GaP (space group F4̄3m), V_Ga at the P core of the 30° Shockley partial dislocation, Burgers vector 1/6⟨112⟩, line along ⟨110⟩, glide plane (111), core structure: glide set, with its core atoms paired along the line, one defect per 15.4 Å of line
functional: r2SCAN meta-GGA
remark: not checked against measurements; includes the potential of a charged line, which depends on the cell; a neighbour fills the vacancy at the core or in the bulk
+1/-1 charge-state transition energy at the dislocation core, referenced to the bulk valence band edge: 0.58 eV
-1/-2 charge-state transition energy at the dislocation core, referenced to the bulk valence band edge: 0.71 eV

SiC (space group P6₃mc), oxygen on the carbon sublattice at a threading edge dislocation with b = 1/3⟨11-20⟩, polytype 4H, 1/3⟨11-20⟩(11̄00) slip system, ξ = [0001], minimum-energy core among those found, linear defect density of 1 per 10.1 Å
functional: r2SCAN meta-GGA
remark: not checked against measurements
+1/0 charge-state transition energy at the dislocation core, referenced to the bulk valence band edge: 0.79 eV
(+2/+1) transition level above the bulk valence band maximum for the defect in bulk material: 1.70 eV
(+1/0) transition level above the bulk valence band maximum for the defect in bulk material: 1.96 eV